Simulation summary

compound & symmetry & method & result \\
\hline
NaBeN & Cmce & r2SCAN shifted to the HSE06 gap & refractive index at 589 nm (along a) 2.03; refractive index at 589 nm (along b) 2.05; refractive index at 589 nm (along c) 2.04 \\
Ho3Si3O10F & P21/c & r2SCAN shifted to the HSE06 gap & refractive index at 589 nm (along b) 1.72; refractive index at 589 nm (at 5° from a) 1.73; refractive index at 589 nm (nearly perpendicular to the ab plane) 1.75 \\
lithium barium neodymium sulfide (LiBaNdS$_{3}$) & Pnma, No. 62 & r2SCAN+rVV10 shifted to the HSE06 gap & refractive index at 589 nm (along a) 2.38; refractive index at 589 nm (along b) 2.43; refractive index at 589 nm (along c) 2.34 \\
francium manganese fluoride (Fr$_{2}$MnF$_{5}$) & P4/mmm, No. 123 & r2SCAN+U shifted to the HSE06 gap & refractive index at 589 nm (across c) 1.53; refractive index at 589 nm (along c) 1.49 \\
AcBrCl2 & Pm & r2SCAN+rVV10 shifted to the HSE06 gap & refractive index at 589 nm (at 24° from a) 1.90; refractive index at 589 nm (at 53° from c) 1.91; refractive index at 589 nm (along b) 1.94 \\
copper magnesium chloride (CuMgCl$_{4}$) & P2$_{1}$/c, No. 14 & r2SCAN+rVV10 shifted to the HSE06 gap & refractive index at 589 nm (nearly perpendicular to the ab plane) 1.89; refractive index at 589 nm (along b) 1.92; refractive index at 589 nm (at 3° from a) 1.98 \\
Y$_{4}$N$_{2}$Te$_{3}$ & P2$_{1}$/c, No. 14 & r2SCAN+rVV10 shifted to the HSE06 gap & refractive index at 589 nm (at 3° from a) 2.84; refractive index at 589 nm (nearly perpendicular to the ab plane) 3.03; refractive index at 589 nm (along b) 3.04 \\
C$_{8}$H$_{13}$NO$_{3}$S & P2$_{1}$, No. 4 & r2SCAN+rVV10 shifted to the HSE06 gap & refractive index at 589 nm (nearly perpendicular to the bc plane) 1.63; refractive index at 589 nm (along b) 1.65; refractive index at 589 nm (at 5° from c) 1.70 \\
CaSc2PaS6 & R3 & r2SCAN shifted to the HSE06 gap & refractive index at 589 nm (across c) 2.91; refractive index at 589 nm (along c) 3.09 \\
WPbO$_{4}$I & C2/m, No. 12 & r2SCAN+rVV10 shifted to the HSE06 gap & refractive index at 589 nm (along b) 2.02; refractive index at 589 nm (at 8° from a) 2.12; refractive index at 589 nm (nearly perpendicular to the ab plane) 2.48 \\
Cs4RbPu3O12 & I4/mmm & r2SCAN shifted to the HSE06 gap & refractive index at 589 nm (across c) 2.35; refractive index at 589 nm (along c) 2.95 \\
cesium iridium silver hydride (Cs$_{2}$IrAgH$_{6}$) & P$\bar{3}$m1, No. 164 & r2SCAN shifted to the HSE06 gap & refractive index at 589 nm (across c) 1.88; refractive index at 589 nm (along c) 2.04 \\
AuSiF$_{6}$ & P$\bar{1}$, No. 2 & r2SCAN shifted to the HSE06 gap & refractive index at 589 nm (at 62° from b) 1.49; refractive index at 589 nm (at 12° from c) 1.62; refractive index at 589 nm (at 24° from a) 1.65 \\
Ni3Cr10O18 & P-3 & r2SCAN+U shifted to the HSE06 gap & refractive index at 589 nm (across c) 2.29; refractive index at 589 nm (along c) 2.37 \\
potassium lithium cerium selenide (KLiCeSe$_{3}$) & P2$_{1}$/m, No. 11 & r2SCAN+rVV10 shifted to the HSE06 gap & refractive index at 589 nm (at 29° from a) 2.46; refractive index at 589 nm (at 44° from c) 3.19; refractive index at 589 nm (along b) 3.26 \\
Na$_{2}$K$_{4}$Si$_{6}$O$_{15}$ & C2/c, No. 15 & r2SCAN shifted to the HSE06 gap & refractive index at 589 nm (nearly perpendicular to the bc plane) 1.51; refractive index at 589 nm (along b) 1.52; refractive index at 589 nm (at 7° from c) 1.53 \\
Sr$_{4}$SbS$_{2}$ & Cmcm, No. 63 & r2SCAN+rVV10 shifted to the HSE06 gap & refractive index at 589 nm (along a) 2.71; refractive index at 589 nm (along b) 2.41; refractive index at 589 nm (along c) 2.45 \\
Rb3Sc2UTe6 & C2/m, monoclinic & r2SCAN+rVV10 shifted to the HSE06 gap & refractive index at 589 nm (perpendicular to the ab plane) 2.48; refractive index at 589 nm (along a) 2.70; refractive index at 589 nm (along b) 2.71 \\
calcium bismuth oxide (CaBiO$_{3}$) & R3, No. 146 & r2SCAN shifted to the HSE06 gap & refractive index at 589 nm (across c) 2.30; refractive index at 589 nm (along c) 2.15 \\
silver cadmium zirconium fluoride (AgCd$_{3}$Zr$_{3}$F$_{20}$) & P6$_{3}$/m, No. 176 & r2SCAN shifted to the HSE06 gap & refractive index at 589 nm (across c) 1.53; refractive index at 589 nm (along c) 2.14 \\
LiNaAs$_{2}$S$_{4}$ & P1, No. 1 & r2SCAN shifted to the HSE06 gap & refractive index at 589 nm (at 42° from c) 2.62; refractive index at 589 nm (along b) 2.78; refractive index at 589 nm (at 14° from a) 3.10 \\
CaNa$_{4}$Si$_{2}$Te$_{6}$ & C2, No. 5 & r2SCAN+rVV10 shifted to the HSE06 gap & refractive index at 589 nm (perpendicular to the ab plane) 2.49; refractive index at 589 nm (along a) 2.74; refractive index at 589 nm (along b) 2.74 \\
BiZnO2I & P21/m & r2SCAN+rVV10 shifted to the HSE06 gap & refractive index at 589 nm (along b) 2.28; refractive index at 589 nm (perpendicular to the ab plane) 2.32; refractive index at 589 nm (along a) 2.44 \\
Ba2SrWO6 & P21/c & r2SCAN shifted to the HSE06 gap & refractive index at 589 nm (along b) 2.07; refractive index at 589 nm (nearly perpendicular to the ab plane) 2.07; refractive index at 589 nm (at 9° from a) 2.08 \\
C$_{15}$H$_{10}$ClNO$_{2}$ & P$\bar{1}$, No. 2 & r2SCAN+rVV10 shifted to the HSE06 gap & refractive index at 589 nm (at 4° from a) 1.72; refractive index at 589 nm (at 41° from c) 1.85; refractive index at 589 nm (at 34° from b) 2.20 \\
C$_{13}$H$_{15}$NOS$_{2}$ & P2$_{1}$, No. 4 & r2SCAN+rVV10 shifted to the HSE06 gap & refractive index at 589 nm (along b) 1.80; refractive index at 589 nm (at 45° from a) 1.83; refractive index at 589 nm (at 39° from c) 1.92 \\
MgNiAs2O7 & P21/c & r2SCAN+U shifted to the HSE06 gap & refractive index at 589 nm (at 51° from c) 1.75; refractive index at 589 nm (at 27° from a) 1.80; refractive index at 589 nm (along b) 1.81 \\
Ac2Ti2O5S2 & I4/mmm & r2SCAN shifted to the HSE06 gap & refractive index at 589 nm (across c) 2.49; refractive index at 589 nm (along c) 2.50 \\
strontium rhodium bromide (Sr$_{4}$RhBr$_{5}$) & C2/m, No. 12 & r2SCAN+rVV10 shifted to the HSE06 gap & refractive index at 589 nm (along b) 1.74; refractive index at 589 nm (at 41° from a) 2.73; refractive index at 589 nm (at 23° from c) 2.94 \\
copper iron chloride (CuFe$_{2}$Cl$_{8}$) & C2/m, No. 12 & r2SCAN+U+rVV10 shifted to the HSE06 gap & refractive index at 589 nm (along b) 1.86; refractive index at 589 nm (at 23° from c) 1.98; refractive index at 589 nm (at 30° from a) 2.10 \\
calcium magnesium vanadium oxide (CaMg$_{14}$VO$_{16}$) & P4/mmm, No. 123 & r2SCAN+U shifted to the HSE06 gap & refractive index at 589 nm (across c) 1.76; refractive index at 589 nm (along c) 1.78 \\
BaIn2P2 & R-3m & r2SCAN+rVV10 shifted to the HSE06 gap & refractive index at 589 nm (across c) 3.85; refractive index at 589 nm (along c) 4.35 \\